Computed values

Task: estimate the r2SCAN meta-GGA result for Zr8NiRuGa2 (space group P422).
Answer: elastic constant C44 15.47 GPa, ν (Hill average) 0.409, polycrystalline longitudinal sound velocity 4.490 km/s, transverse acoustic velocity vT in polycrystalline form 1.758 km/s and Debye characteristic temperature from elastic data 219.1 K

Task: estimate the PET-MAD-S 1.6 (machine-learned potential) result for YHfGe (space group I4/mmm).
Answer: elastic constant C44 57.68 GPa, ν (Hill average) 0.240, polycrystalline longitudinal sound velocity 4.217 km/s, transverse acoustic velocity vT in polycrystalline form 2.467 km/s and Debye characteristic temperature from elastic data 286.4 K

Task: estimate the PET-OMAD-S (machine-learned potential) result for Pt3Cu4 (space group R3m).
Answer: elastic constant C44 50.40 GPa, ν (Hill average) 0.334, polycrystalline longitudinal sound velocity 4.437 km/s, transverse acoustic velocity vT in polycrystalline form 2.216 km/s and Debye characteristic temperature from elastic data 313.4 K

Q: What does Stillinger-Weber (force field) give for HgZn5S4Te2 (space group R3)?
A: The elastic constant C44 is 28.16 GPa, the ν (Hill average) is 0.330, the polycrystalline longitudinal sound velocity is 4.931 km/s, the transverse acoustic velocity vT in polycrystalline form is 2.486 km/s and the Debye characteristic temperature from elastic data is 288.9 K.